| formula | symmetry | case | method | remark | result |
|---|---|---|---|---|---|
| TaMo<sub>7</sub>N<sub>8</sub> (tantalum molybdenum nitride) | Cm, monoclinic | P incorporated on the N sublattice (site 5 of 6), 1 in 16 | GAM | doubtful: it includes the strain energy of another functional's geometry | substitution energy 0.80 eV |
| Ru2Rh3Co5 | P3m1 | Ni substituting for Ru (site 2 of 2), 16.7% Ni | DFT-r2SCAN | - | lattice constant a 2.623 Å; lattice parameter c 20.71 Å; average nearest-neighbor distance at the 12-coordinate dopant site 2.593 Å; relative change in mean atomic volume -0.945 % |